PBEsol predicts that MgZn2SbAs (space group C2/m) (remark: doubtful: the cell and its end members may not have kept one structure) has an energy of mixing from MgZn2As2 and MgZn2Sb2 in the P-3m1 structure of 24.98 meV/atom.